DFT results

Within rev-vdW-DF2, Ir(hfac)(CO)2 adsorbed on Ir(211) precovered with 1.1 hfac per nm² (1.82 nm² cell, hfac: hexafluoroacetylacetonate) is found to have a Ir-O bond length within the adsorbate of 2.23 Å and a longest C-F bond length within the adsorbate of 1.36 Å.